First-principles data

formula, case, theory, remark, energy of the substitutional Ag above the most stable state of Ag there [eV], energy of the pair of substitutional Ag and a vacancy on Cu sites above the most stable state of Ag there [eV]
Ag diffusion along the Si-terminated 3C-SiC(111)/Cu(111) coincidence interface, "near-coincidence 13:9 cell, rotated through 13.9°, SiC layer under -1.4% and -1.4% in-plane strain", RPBE, the same calculation in r2SCAN missed its lab check; an idealized interface, 0.00, 0.75